Formula & Case & Method & Remark & Result \\
\hline
a-Si$_{3}$N$_{4}$ with 4.3 NH$_{2}$/nm² and 4.3 NH/nm² & reaction [C3H4F3S]* + MoCl5 → Cl* + [C3H4F3S]MoCl4 at a full inhibitor layer of CF3C2H4SH (bound by CF3C2H4SH + NH2* → C3H4SF3* + NH3; 3.4 per nm²), 1.16 nm² cell & optB88-vdW//r2SCAN+rVV10 & not checked against measurements; an unconfirmed saddle; its edge-sharing tetrahedra may be unusually reactive; one patch of a glass that a learned potential made; the slab has a lower form & transition-state energy referenced to the reactants at infinite separation 0.57 eV; surface reaction barrier starting from the adsorbed state 1.36 eV \\
OH-terminated amorphous SiO$_{2}$ (4.1 OH nm⁻²) & reaction O-H* + Hf(MeCp)2Me(OMe) → O-Hf(MeCp)2Me* + MeOH (Hf(MeCp)2Me(OMe) = methoxo(methyl)bis(methylcyclopentadienyl)hafnium) at a full inhibitor layer of trimethoxy(propyl)silane (bound by Si(nPr)(OMe)3 + H* → SiC5H13O2* + CH4O; 2.8 per nm²), 1.45 nm² cell & HSE06-D3(BJ)//r2SCAN+rVV10 & not checked against measurements; from a constrained structure, not a true saddle; one patch of a glass that a learned potential made; the slab has a lower form & transition-state energy referenced to the reactants at infinite separation 3.73 eV; surface reaction barrier starting from the adsorbed state 4.48 eV; shift of the transition-state energy by the inhibitor, inhibited less uninhibited surface, each at its best site 4.67 eV \\
OH-terminated amorphous Al$_{2}$O$_{3}$ (7.2 OH nm⁻²) & reaction [C6H6N]* + Ru(tmm)(CO)3 → [C6H6N]Ru(tmm)(CO)2* + CO (Ru(tmm)(CO)3 = tricarbonyl(trimethylenemethane)ruthenium) at a full inhibitor layer of aniline (bound by aniline + OH* → C6H6N* + H2O; 4.5 per nm²), less one molecule per cell,, 1.11 nm² cell & rev-vdW-DF2//r2SCAN+rVV10 & not checked against measurements; an unconfirmed saddle; one patch of a glass that a learned potential made; the slab has a lower form & transition-state energy referenced to the reactants at infinite separation 1.36 eV; surface reaction barrier starting from the adsorbed state 1.79 eV \\
clean (110) surface of tungsten & reaction [CH3S]* + Hf(NMe2)4 → NMe2* + [CH3S]Hf(NMe2)3 (Hf(NMe2)4 = tetrakis(dimethylamido)hafnium) at a full inhibitor layer of methanethiol (bound by MeSH → CH3S* + ½ H2; 8.1 per nm²), less one molecule per cell,, 1.48 nm² cell & optB88-vdW//r2SCAN+rVV10 & not checked against measurements; an inhibitor lifts off the surface, over an unknown barrier; from a constrained structure, not a true saddle; the reference layer relaxed to a lower form & transition-state energy referenced to the reactants at infinite separation 2.46 eV; surface reaction barrier starting from the adsorbed state 3.43 eV \\
bare Ru(0001) & reaction MoO2Cl2 → MoO2Cl* + Cl* at a full inhibitor layer of ethanol (bound by EtOH → C2H5O* + ½ H2; 5.7 per nm²), 1.57 nm² cell & rev-vdW-DF2//r2SCAN+rVV10 & not checked against measurements; the inhibitors move aside, over an unknown barrier; the top may be a constrained point on the way into the layer & transition-state energy referenced to the reactants at infinite separation 0.16 eV \\
OH-terminated amorphous HfO$_{2}$ (6.7 OH nm⁻²) & reaction [C2H3O2]* + Ru(tmm)(CO)3 → [C2H3O2]Ru(tmm)(CO)2* + CO (Ru(tmm)(CO)3 = tricarbonyl(trimethylenemethane)ruthenium) at a full inhibitor layer of acetic acid (bound by AcOH + OH* → C2H3O2* + H2O; 6.7 per nm²), less one molecule per cell,, 1.19 nm² cell & ωB97M-V//r2SCAN+rVV10 & not checked against measurements; an unconfirmed saddle; one patch of a glass that a learned potential made & transition-state energy referenced to the reactants at infinite separation 1.07 eV; surface reaction barrier starting from the adsorbed state 1.63 eV \\